DFT (r2SCAN) run on silicon (Fd-3m, no. 227), interstitial hydrogen atom at a pure-edge Lomer dislocation, Burgers vector 1/2⟨110⟩, line along ⟨110⟩, glide plane (001), core structure: 5/7 ring, one defect per 15.4 Å of line (remark: this method missed its lab check; the crystal between the cell's cores is strongly sheared) finished: segregation energy to the dislocation with EF at VBM + 0.21 eV, sign chosen so that positive means attraction = 0.66 eV, segregation energy to the dislocation with EF at VBM + 0.54 eV, sign chosen so that positive means attraction = 0.99 eV